Simulation summary

hydroxylated (1̄11) face of monoclinic-phase HfO₂ bearing 2.3 terminal and 2.3 bridging OH groups per square nanometer, O atom (in C2CoNO3; bonded to N) of the adsorbed product of the step Co(CO)3(NO) → Co(CO)2(NO)* + CO, surface coverage 0.76 nm⁻² by r2SCAN ΔSCF on r2SCAN+rVV10 geometries (remark: not checked against measurements; the product may have lower forms) => ΔBE_initial(O 1s) vs. O bonded to N in Co(CO)₃(NO)(g) -0.72 eV
wurtzite aluminum nitride (P6₃mc), Sc_Al-V_Al associate, spin state with total moment 3 μB for defect charge 0 and 2 μB for defect charge -1 by HISS + one-dimensional multiphonon theory with HSE06 coupling (remark: the spin is unsure; the carrier changes its orbital on the way; from an extrapolated curve; other routes probably dominate; depends on where the coupling is taken; such values missed their lab check badly, and real capture can be far faster) => hole trapping cross-section at 300 K, direct multiphonon mechanism, trap charge -1 before capture 4.1e-18 cm²
bare NiO(100), reaction NiCl2* + TMEDA(g) → NiCl2(TMEDA)* (TMEDA = tetramethylethylenediamine) at a top Ni atom (originally bonded to 5 O), 1.38 nm² cell by rev-vdW-DF2//r2SCAN+rVV10 (remark: not checked against measurements; its electronic state is in doubt) => ΔE of ligand uptake -1.63 eV
a-SiO₂/1L-MoS₂ heterostructure, Si atom (bonded to 4 O at 1.57 to 1.77 Å; 3.4 Å from the defect's centre; 4.5 Å into the amorphous SiO2 from the interface) at an O vacancy (charge +2; 2.7 Å into the amorphous SiO2 from the interface) in a stack by r2SCAN ΔSCF on HSE06+D3(BJ) geometries (remark: atoms' shifts narrowly missed their lab check; one small model of the interface; atoms move off their sites; not converged with the cell's size; the frozen core made Si's shifts 12% too large in test molecules) => XPS binding-energy shift of Si 2p from the same atom's defect-free value 1.69 eV
cubic Al1 Mo3 (Pm3̄n), In in solid solution, chemical potentials bounded by the elemental phases or spontaneous vacancy formation, competing compounds not considered by DFT-r2SCAN (remark: this method missed its lab check; this route is in doubt) => activation energy for Mo-vacancy-mediated diffusion at equilibrium under Mo-rich conditions, referenced to the most stable site 7.53 eV, Q (V_Mo mechanism, equilibrium, Al-rich, from the most stable site) 5.82 eV
InGaZnO₄ (amorphous, low density, 5.53 g/cm³), O atom (bonded to 1 Ga and 3 Zn; 2.66 Å from the defect) at interstitial H (charge +1; as a hydroxyl; nearest metals Ga at 2.3 Å, Zn at 2.4 Å, Zn at 2.5 Å, Zn at 2.5 Å and Ga at 2.9 Å) by HSE06 on r2SCAN geometries (remark: such values missed their lab check; a learned potential made the glass) => ¹⁷O NMR quadrupolar coupling parameter C_Q 3.51 MHz
(001)-oriented polar orthorhombic HfO₂ (space group Pca2_1) between short-circuited (110)-oriented molybdenum electrodes, 8 cation planes thick, bcc Mo strained to fit the film, abrupt single-domain model, polarization counted from cubic fluorite, with 1/2 H added for each outermost cation at its top interface, polarized away from the top interface by r2SCAN+rVV10 (remark: not checked against measurements; includes any change in the interface's reconstruction) => energy of hydrogenating the interface from its stoichiometric state, referenced to H₂ at 0 K, uncorrected -0.48 eV per H added
HfZrO4 (Pc), Rh on Hf's site, polar orthorhombic phase, Hf and Zr in alternate (001) planes, charge -2, spin 1/2, about C1 symmetry, nucleus: O with 2 Zr at 1.96 to 2.05 Å and 1 Rh at 2.26 Å, 2.26 Å from the atom with the most spin by DFT-HSE06 => smallest-magnitude principal value of the ¹⁷O hyperfine tensor -50.8 MHz, principal component of A(¹⁷O) with the second-largest magnitude -51.1 MHz, principal component of A(¹⁷O) with the largest absolute value -92.4 MHz, core spin-polarisation contribution to A_iso(¹⁷O) 10.8 MHz
cubic ruthenium aluminide (Pm3̄m), H adatom on the (110) surface, (5 4 1̄) vicinal without reconstruction, 10.9 Å wide terraces separated by steps running along [11̄1], step-bound H with 1-fold coordination to edge Ru, H–H spacing 10.3 Å along the step by DFT-PBEsol (remark: not checked against measurements; on a coarse k-mesh; may be a saddle) => energy above its best site at the step (the lower of its 2 distinct values) 0.15 eV, energy above its best site at the step (the higher of its 2 distinct values) 0.21 eV
GaN(0001) with 0.75 ML Cl (relative to top-layer Ga), top Ga atom (originally bonded to 3 N and 2 Cl) carrying 2 CH3COO (the surface has 2 Cl fewer), surface area of 1.05 nm² per cell by r2SCAN+rVV10 (remark: a state may be metastable; the polar slab has an unscreened field) => Bader atomic charge of Ga 1.85 e, sum of the Bader charges of the ligands -1.31 e, displacement of the Ga atom toward the vacuum 2.99 Å, minimum bond length of the Ga atom to the surface 2.21 Å, N_b(Ga–surface), remaining 1
adsorbate-free Co(0001), surface Co atom (bonded to 9 Co, and to Al of the adsorbate; level with the adsorbate-free surface's top heavy atom; one of 3 alike) beside the adsorbed product of the step AlMe* → Al* + Me* (earlier: AlMe3 monomer dissociates at its bond to Me, then the fragment gives Me to the face), surface coverage 1.19 nm⁻² by PBEsol ΔSCF on r2SCAN+rVV10 geometries (remark: its lab check passed, but had no case like this; the product may have lower forms; about the mean of a spin-split line) => ΔBE(Co 2p3/2) vs. the substrate peak -0.10 eV
an adatom of Ni on the Se face on free-standing monolayer WSSe (Janus 2H) by rev-vdW-DF2 => stable charge state at midgap Fermi level 0.00 e
amorphous In-Ga-Zn oxide (In:Ga:Zn = 2:3:1), Ga atom (with a share of the trapped electrons; neighbours O at 1.85, 1.87 and 2.06 Å; nearest metal Ga at 2.47 Å; 1.79 Å from the defect) at an O vacancy holding one H (charge -1; as H on metal; the missing O was bonded to 1 In, 2 Ga and 1 Zn; nearest metals Ga at 1.6 Å, Ga at 1.8 Å, Zn at 2.5 Å, In at 2.8 Å and Ga at 3.3 Å) by DFT-r2SCAN (remark: such values missed their lab check; a learned potential made the glass; metals trap two of the electrons, and in HSE06 such forms are almost never as stable as charge +1) => ⁷¹Ga quadrupole coupling constant (C_Q) 35.0 MHz, electric field gradient asymmetry parameter 0.55
Ia-3 In₂O₃ containing 1.9×10²¹ P atoms/cm³ in place of 6.25% of the In atoms, neutral dopants periodically arranged on sites of symmetry 2 with 6-fold oxygen coordination, undoped lattice constants from r2SCAN, SOC omitted by DFT-r2SCAN (remark: not checked against measurements; the host is distorted throughout the cell) => host-core-aligned shift of the valence band maximum (VBM) with doping -0.181 eV, VBM spectral weight 51 %, P character of the VBM 0.1 %, doping-induced conduction band edge shift (aligned at the host cores) -0.247 eV, CBM spectral weight 84 %, P-projected weight of the conduction-band edge 1.1 %
glassy GeO₂, reaction Ge-O + CH3OH → Ge-OCH3 + H-O of one molecule with one Ge-O bond, product of attack on Ge with 4 O ligands, at one bond of length 1.75 Å selected for a low TS, leaving O attached to 2 Ge at 113° relative to the bond by r2SCAN+rVV10 (remark: a learned potential made the glass; the attacked bond doesn't fully break) => partial charge of the attacked germanium from Bader analysis 2.52 e, atoms-in-molecules (AIM) net charge of the leaving oxygen -1.27 e, AIM charge on the oxygen atom from the reactant molecule -1.17 e, Bader charge q(H) of the transferred atom 0.68 e
non-crystalline In–Ga–Zn oxide with [In]:[Ga]:[Zn] = 3:2:1, In atom (with a share of the trapped electrons; neighbours O at 2.19, 2.25, 2.27 and 2.27 Å; nearest metal In at 2.98 Å; 2.76 Å from the defect) at interstitial H (charge -1; as a hydroxyl; nearest metals Ga at 2.5 Å, Ga at 2.6 Å, Ga at 2.6 Å, In at 2.8 Å and In at 2.8 Å) by LAK on r2SCAN geometries (remark: such values missed their lab check, which had only other elements; a learned potential made the glass; it may ionize in a larger cell; metals trap two of the electrons, and in HSE06 such forms are almost never as stable as charge +1; includes a lasting rearrangement of the glass; the sign means little, as η is near 1) => ¹¹⁵In NQCC (C_Q) 140 MHz, electric field gradient asymmetry parameter 0.98